Computed values

According to r2SCAN+rVV10//PBE0-D3(BJ), the gas-phase reaction SiH3CH3 → CH3 + SiH3 (remark: not checked against measurements) has an enthalpy of reaction at 298 K of 343.0 kJ mol⁻¹.